Simulation summary

rev-vdW-DF2 predicts that the band of the Ge-H stretch of GeH bonded to Ge and two Si (one mode per cell) at the reacting site after the step GeH4(g) → GeH3* + H* (at the two atoms of one dimer (bare Ge and bare Ge)) on Si(001)-(2×1) slab with the remaining surface sites passivated by hydrogen (cell area 2.4 nm²) (remark: the product may have lower forms) has an average length of the bonds undergoing the stretching vibration of 1.554 Å.